Calculated properties

clean Si(100)-p(2×2) surface with buckled dimers, etch step PF3(g) → F (on 1 Si) + PF2 (on 1 Si) (PF3 breaking its P-F bond), in-plane cell area of 1.18 nm²
functional: transition-state theory on r2SCAN+rVV10
remark: not checked against measurements; a higher saddle may lie on the way
log10 of the elementary-step rate per free surface site in s⁻¹ from the gas at p = 1 Torr and T = 250 °C: 4.1
log10 of the elementary-step rate per free surface site in s⁻¹ from the gas at p = 1 Torr and T = 600 °C: 3.3
log₁₀[k(25 °C)/s⁻¹] for reaction from the adsorbed complex: 2.3
log₁₀[k(250 °C)/s⁻¹] for reaction from the adsorbed complex: 7.0
log₁₀[k(600 °C)/s⁻¹] for reaction from the adsorbed complex: 9.5